{"compound": "electron-attachment-induced CHF2 loss from gas-phase C2HF5 giving CF3⁻", "system": "parent molecule: pentafluoroethane", "method": "CCSD(T)//ωB97X-D3(BJ)", "remark": "not checked against measurements", "thermochemical threshold energy at 0 K [eV]": 2.35}
{"compound": "a-In–Ga–Zn–O with cation ratio In:Ga:Zn = 1:1:2", "system": "O atom (of a hydroxyl; neighbours Ga at 1.89 Å (which has 4 O), Zn at 2.16 Å (3 O), In at 2.50 Å (6 O); H at 0.966 Å; 0.97 Å from the defect) at interstitial H (charge -1; as a hydroxyl; nearest metals Ga at 2.5 Å, Zn at 2.8 Å, In at 2.9 Å, Ga at 3.0 Å and Zn at 3.3 Å)", "method": "HSE06 ΔSCF on r2SCAN geometries", "remark": "a learned potential made the glass; metals trap two of the electrons, and in HSE06 such forms are almost never as stable as charge +1; includes a lasting rearrangement of the glass; without the cell's charged background, about 0.2 eV higher per unit of positive charge", "core-level O 1s binding-energy shift (relative to its element's mean in the defect-free film) [eV]": 1.62}
{"compound": "Cl at the coincidence interface of Ru(0001) with Al-terminated α-Al2O3(0001)", "system": "one solute atom per 0.76 nm², matched at 3:1 surface cells, rotated by 30°, Al2O3 strained by -1.6% and -1.6%", "method": "r2SCAN", "remark": "this method missed its lab check; an idealized interface, with no sites tried inside the Al2O3; the cell's two interfaces act on each other across the thin layer; a lower structure may exist", "Rice-Wang change in the work of separation per solute atom (negative if embrittling) (solute on the Ru fracture surface) [eV]": -4.60, "change in the work of separation per area (solute on the Ru fracture surface) [J/m²]": -0.97}
{"compound": "substitutional yttrium at the Hf site in the 180° polarization domain wall lying on (010) in Pca2_1 Hf0.5Zr0.5O2", "system": "with the tetragonal pattern kept and the polar layers in register, cations ordered in planes that alternate along c, charge -1, defect at (0, 0, 0) of the non-polar parent's cell, one defect per 53 Å² of wall", "method": "LDA on r2SCAN+rVV10 geometries", "remark": "not checked against measurements; the wall is held partway through a step, so it depends on the defects' spacing; uncorrected for its images' field, which can attract the wall", "binding energy to the wall (positive if they attract) [eV]": 0.255}
{"compound": "SiO2 on Si0.75Ge0.25(001) strained to Si", "system": "Si atom (bonded to 2 O at 1.64 to 1.65 Å and 2 Si at 2.36 Å; 5.6 Å from the defect's centre; 0.7 Å into the Si0.75Ge0.25 from the interface) at interstitial H (charge -1; 0.2 Å into the amorphous SiO2 from the interface) in a stack", "method": "PBEsol ΔSCF on HSE06 geometries", "remark": "atoms' shifts narrowly missed their lab check; one small model of the interface; the alloy is an ordered stand-in; the frozen core made Si's shifts 12% too large in test molecules", "core-level Si 2p binding-energy shift (relative to the same atom without the defect) [eV]": -0.25, "initial-state part of the Si 2p shift (relative to the same atom without the defect) [eV]": -0.27, "final-state (screening) part of the Si 2p shift (relative to the same atom without the defect) [eV]": 0.02}
{"compound": "clean Ge(001)-(2×1)", "system": "reaction SiH2Cl2(g) → SiHCl2* + H* (dissociative adsorption) at neighbouring atoms of two dimers in one row (bare Ge and bare Ge), 2.56 nm² cell", "method": "HSE06-D3(BJ)//r2SCAN+rVV10", "remark": "r2SCAN+rVV10 missed its lab check on barriers", "activation barrier (from the adsorbed state) [eV]": 0.64, "transition-state energy (relative to the separated reactants) [eV]": -0.07, "reverse barrier [eV]": 1.50, "overall barrier (largest rise from any state to a later one) [eV]": 0.64}
{"compound": "AlH3(N(CH3)3) adsorbed on Al/Ni-terminated NiAl(110) precovered with 8.5 CO per nm²", "system": "0.94 nm² cell", "method": "rev-vdW-DF2", "shortest bond from adsorbate Al to surface Ni [Å]": 2.46, "shortest bond from adsorbate Al to surface Al [Å]": 2.75, "shortest bond from adsorbate H to surface Al [Å]": 1.88, "shortest bond from adsorbate H to surface Ni [Å]": 1.63, "Al-N bond length within the adsorbate [Å]": 2.04, "longest C-N bond length within the adsorbate [Å]": 1.50}
{"compound": "amorphous TiO2 with 4.1 OH per nm²", "system": "reaction [C2H3O2]* + MoCl5 → Cl* + [C2H3O2]MoCl4* at a full inhibitor layer of acetic acid (bound by AcOH + OH* → C2H3O2* + H2O; 4.1 per nm²), less one molecule per cell,, 1.46 nm² cell", "method": "r2SCAN+rVV10", "remark": "an unconfirmed saddle; one patch of a glass that a learned potential made; other bonds change too", "Bader charge of the reacting Ti atom at the transition state [e]": 2.28, "Bader charge of the reacting O atom at the transition state [e]": -1.28, "Bader charge of the reacting Mo atom at the transition state [e]": 2.23, "Bader charge of the reacting Cl atom at the transition state [e]": -0.56}
{"compound": "gas-phase dissociation SnCl3(NEt2) → SnCl2(NEt2) + Cl", "method": "PBE0-D3(BJ)//ωB97X-D3(BJ)", "remark": "not checked against measurements", "bond dissociation energy at 0 K [eV]": 3.22}
{"compound": "CaAg2", "space_group": "Imma, No. 74", "system": "r2SCAN structure, axes a < b < c", "method": "HSE06", "ballistic conductance per area (across the (001) plane) [×10¹⁵ S/m²]": 0.489, "ballistic conductance per area (across the (100) plane) [×10¹⁵ S/m²]": 0.568, "ballistic conductance per area (across the (010) plane) [×10¹⁵ S/m²]": 0.434, "ballistic conductance per area (across the (110) plane) [×10¹⁵ S/m²]": 0.561, "ballistic conductance per area (across the (101) plane) [×10¹⁵ S/m²]": 0.560, "ballistic conductance per area (across the (011) plane) [×10¹⁵ S/m²]": 0.457}
{"compound": "the aqueous cleavage of the Si-Ge bond of Si(GeH3)2(OH)-GeH3 (a cluster model of SiGe) by water", "system": "3 further explicit waters, in pure water, associative path", "method": "ωB97M-V/SMD//B3LYP-D4", "remark": "this method missed its lab check; in ωB97M-V/SMD it lies below a neighboring minimum, so is no barrier from that side", "Gibbs energy of the first transition state relative to the separated reactants (Si-O forms and H transfer, 25 °C) [kJ/mol]": 81.5, "Gibbs energy of the fourth transition state relative to the separated reactants (H transfer, 25 °C) [kJ/mol]": 65.4}
{"compound": "GaN", "system": "gallium-site arsenic, charge 0, atom: As with 3 N at 1.93 Å, part of the defect", "method": "PBEsol ΔSCF on r2SCAN geometries", "remark": "such values missed their lab check", "core-level As 3d binding-energy shift (relative to As on Ga's site at charge +2) [eV]": -2.17}
{"compound": "vapor-phase ligand metathesis of Al(CH3)2Cl with SiH2Cl2 giving AlH(CH3)Cl and SiHCl2CH3", "method": "transition-state theory with Eckart tunneling on PBE0-D3(BJ)//ωB97X-D3(BJ)", "remark": "not checked against measurements", "log10 of the rate constant in cm³ molecule⁻¹ s⁻¹ (100 °C, high-pressure limit)": -25.2, "log10 of the rate constant in cm³ molecule⁻¹ s⁻¹ (200 °C, high-pressure limit)": -23.2, "log10 of the rate constant in cm³ molecule⁻¹ s⁻¹ (300 °C, high-pressure limit)": -21.9, "log10 of the rate constant in cm³ molecule⁻¹ s⁻¹ (400 °C, high-pressure limit)": -21.0}
{"compound": "a-In–Ga–Zn–O with cation ratio In:Ga:Zn = 3:2:1", "system": "O atom (bonded to 1 In, 1 Ga and 1 Zn; 3.38 Å from the defect) at interstitial H (charge -1; as H on metal; nearest metals In at 1.9 Å, In at 2.0 Å, Ga at 2.8 Å, Ga at 3.0 Å and In at 3.5 Å)", "method": "LAK on r2SCAN geometries", "remark": "such values missed their lab check; a learned potential made the glass; the structure isn't a minimum in HSE06; usually not the lowest form at this charge; the sign means little, as η is near 1", "quadrupole coupling C_Q of ¹⁷O [MHz]": -4.78}
{"compound": "gas-phase dissociative electron attachment e⁻ + SiHMe(OEt) → SiH(OEt) + CH3⁻", "method": "r2SCAN-D4//ωB97X-D3(BJ)", "remark": "not checked against measurements", "thermochemical threshold energy at 0 K [eV]": 2.49}
{"compound": "electron-attachment-induced cleavage of vapor-phase ZnH(NH2) into neutral Zn(NH2) and the atomic hydrogen anion", "method": "r2SCAN-D4//ωB97X-D3(BJ)", "remark": "not checked against measurements", "thermochemical threshold energy at 0 K [eV]": 2.72}
{"compound": "layered hexagonal GaN constrained to remain unbuckled with Sc/(total cations) = 41.7% and the dopants filling entire cation rows along the c direction", "system": "stress-free, Ga28Sc20N48 cell", "method": "r2SCAN+rVV10", "volume per cation site [Å³]": 23.77, "c/a ratio": 1.297}
{"compound": "post-reaction complex for the gas-phase silyl transfer WBr5 + Si2H6 → W(SiH3)Br4 + SiH3Br", "system": "doublet", "method": "ωB97X-D3(BJ)", "net spin population on the first reactant's atoms": 0.99}
{"compound": "cell of 16 MgO formula units in the NaCl structure with 4 Be substituting for Mg", "system": "one quasi-random cell, (111) film clamped to the lattice of TiN, space group P1, pseudocubic axes a ≤ b ≤ c", "method": "PBEsol", "remark": "the same calculation in PBEsol on the r2SCAN+rVV10 structure missed its lab check; for one orientation of the dopants", "optical permittivity along a": 3.19, "optical permittivity along b": 3.20, "optical permittivity along c": 3.19}
{"compound": "monolayer MoS2 supported by a polar CuInP2Se6 monolayer", "system": "2×2 on 1×1 cells, the polar layer strained to fit, the polar layer's dipole away from MoS2, which lies on its side without the Cu", "method": "rev-vdW-DF2", "remark": "not checked against measurements", "valence band offset (MoS2's edge minus the polar layer's) [eV]": -0.286, "valence band edge of MoS2 relative to the vacuum below the polar layer [eV]": -5.701, "conduction band offset (MoS2's edge minus the polar layer's) [eV]": 0.416, "conduction band edge of MoS2 relative to the vacuum below the polar layer [eV]": -3.974}
{"compound": "a-In–Ga–Zn–O with cation ratio In:Ga:Zn = 2:3:1", "system": "O atom (bonded to 2 In and 1 Zn; 3.56 Å from the defect) at interstitial H (charge -1; as H on metal; nearest metals In at 1.8 Å, Ga at 1.8 Å, Zn at 2.8 Å, Ga at 3.0 Å and In at 3.1 Å)", "method": "r2SCAN", "remark": "not checked against measurements; a learned potential made the glass; usually not the lowest form at this charge; without the cell's charged background, about 0.2 eV higher per unit of positive charge; with the core hole its sign may differ", "initial-state O 1s binding-energy shift (relative to its element's mean in the defect-free film) [eV]": -0.75, "initial-state O 1s binding-energy shift (relative to the same atom without the defect) [eV]": -0.08}
{"compound": "amorphous Al2O3 at a coverage of 7.2 OH/nm² after conversion of one O-H* site to O-Ru(EtCp)* by Ru(EtCp)₂ with release of EtCpH", "system": "H2 adsorbed, 1.11 nm² cell, gas at 10 Pa", "method": "transition-state theory on optB88-vdW//r2SCAN+rVV10", "remark": "not checked against measurements; one patch of a glass that a learned potential made; the adsorbed molecule has a nearly broken bond; the slab has a lower form", "log10 of the equilibrium fractional coverage by the intact molecule, ignoring reactions (250 °C)": -10.4}
{"compound": "two-atom system of uncharged F and Cl in free space", "system": "lowest electronic state found, relative to the separate atoms", "method": "scalar-relativistic PBE0", "remark": "not checked against measurements", "interaction energy (0.1 Å apart) [eV]": 11319.1, "interaction energy (0.125 Å apart) [eV]": 7947.3, "interaction energy (0.15 Å apart) [eV]": 5867.8, "interaction energy (0.2 Å apart) [eV]": 3476.3, "interaction energy (0.25 Å apart) [eV]": 2190.7, "interaction energy (0.3 Å apart) [eV]": 1449.7}
{"compound": "O interstitial defect in amorphous In2O3", "system": "at a site where it rests at charge 0 as a peroxide ion, with O bonded to In at 2.13 Å, In at 2.21 Å, and O bonded to In at 2.18 Å, In at 2.28 Å", "method": "r2SCAN", "remark": "a learned potential made the glass; not checked against measurements, and a related check on crystals missed; the RPA puts such levels lower in energy; one site in one model", "transition level below conduction band (0/-2) [eV]": 0.20}